Simulation summary

When Sc2CuAl3 (Pmm2) is calculated with r2SCAN meta-GGA, the real part of the relative permittivity at 633 nm is -4.1 and the Im(ε) at 633 nm is 15. We ran r2SCAN meta-GGA on monoclinic barium hexahydroxocuprate(II) (P2<sub>1</sub>/c) and found that its modulus of rigidity is 25.0 GPa, its elastic modulus is 64.6 GPa, its Poisson's ratio (μ) is 0.29, its mass per unit volume is 4.50 g cm⁻³, its K is 50.6 GPa and its A^U is 0.50.